Calculated properties

With r²SCAN+rVV10, we obtain for a free-standing (101) film of 6 cation layers cut from tetragonal (P42/nmc) ZrO2 (indexed on a 3.6 × 3.6 × 5.2 Å cell, with 2 H2O taken up on each face, doped with 1 Sr for Zr and 1 O vacancy per 45 Å² cell, dopants in the middle layers) (remark: not checked against measurements; includes a rearrangement of a face) a solution energy (taking up rock-salt SrO and giving off monoclinic ZrO2) of 0.575 eV per Sr. Calculations on a free-standing (100) film of 7 cation layers cut from rock salt (Fm-3m) MgO (3×3 cell, bare, doped with 1 Sr for Mg per 79 Å² cell, dopants in the outermost cation layer) with one-shot HSE06 on r²SCAN+rVV10 orbitals and geometries (remark: not checked against measurements) yield a solution energy (taking up rock-salt SrO and giving off rock-salt MgO) of 0.199 eV per Sr.